Simulation summary

compound, symmetry, method, hole mass (along a) [m_e], hole mass (along b) [m_e], hole mass (normal to the ab plane) [m_e]
Tl₃LaNp₂Se₆, C2/m, r2SCAN+rVV10, 0.82, 0.86, 15